Simulation summary

According to r²SCAN+rVV10, SbTe [P-3m1, trigonal] has a negative of the ratio of the real to the imaginary part of the permittivity at 350 nm of 1.77, a reflectance (350 nm) of 76 % and a reflectance difference between polarizations at 350 nm of 6 points.